{"compound": "InAuSb2", "space_group": "P3m1, #156", "method": "DFT-PBE", "density of states within about 0.2 eV of the Fermi energy [states/eV per atom]": 0.590, "⟨vF⟩ [10⁵ m/s]": 5.918}
{"compound": "Nb2CN", "space_group": "Pmm2, #25", "system": "+1% (100) biaxial strain", "method": "DFT-PBE", "density of states within about 0.2 eV of the Fermi energy [states/eV per atom]": 0.569, "⟨vF⟩ [10⁵ m/s]": 3.532, "strain energy per atom [meV/atom]": 4.590, "mean biaxial stress (tension positive) [GPa]": 6.353}
{"compound": "TaS2", "system": "isolated sheet, +1.5% in-plane biaxial strain", "method": "DFT-PBEsol", "density of states within about 0.2 eV of the Fermi energy [states/eV per atom]": 0.517, "strain energy per atom [meV/atom]": 5.224, "average in-plane stress σ2D (+ tensile, − compressive) [N/m]": 1.755}
{"compound": "CrVS2Se2", "space_group": "P3m1", "method": "r2SCAN+rVV10", "density of states within about 0.2 eV of the Fermi energy [states/eV per atom]": 0.114, "degree of spin polarisation around EF [%]": -41.39, "largest on-site spin moment [μ_B]": 1.022}
{"compound": "Re2S3Se", "system": "isolated sheet", "method": "DFT (r2SCAN)", "remark": "doubtful: the cells may differ in a second way, such as a distortion that only some of them made, so their differences needn't come from the stated change", "density of states within about 0.2 eV of the Fermi energy [states/eV per atom]": 0.261}
{"compound": "AgCu4Al5", "space_group": "C2/m, #12", "system": "+3.6% strain applied along the [010] axis", "method": "PBE+D3(BJ)", "density of states within about 0.2 eV of the Fermi energy [states/eV per atom]": 0.222, "strain energy per atom [meV/atom]": 9.305, "σ (uniaxial, tension positive) [GPa]": 5.903}
{"compound": "NbP", "space_group": "P6_3/mmc, #194", "system": "starting from the NiAs-type structure", "method": "PW91", "density of states within about 0.2 eV of the Fermi energy [states/eV per atom]": 0.440}
{"compound": "HfWO4", "space_group": "Cmmm, #65", "method": "DFT-PBE", "density of states within about 0.2 eV of the Fermi energy [states/eV per atom]": 0.705}
{"compound": "Hg2STe", "space_group": "P4/mmm, #123", "method": "DFT-PBE", "density of states within about 0.2 eV of the Fermi energy [states/eV per atom]": 0.512, "⟨vF⟩ [10⁵ m/s]": 6.214}
{"compound": "TaNbRu6", "space_group": "P4/mmm, #123", "method": "DFT-PBEsol", "density of states within about 0.2 eV of the Fermi energy [states/eV per atom]": 1.133}
{"compound": "TaWSi4", "space_group": "Cmmm, #65", "method": "AM05", "density of states within about 0.2 eV of the Fermi energy [states/eV per atom]": 0.236}
{"compound": "beta-Ta2N", "method": "vdW-DF-C09", "density of states within about 0.2 eV of the Fermi energy [states/eV per atom]": 0.344}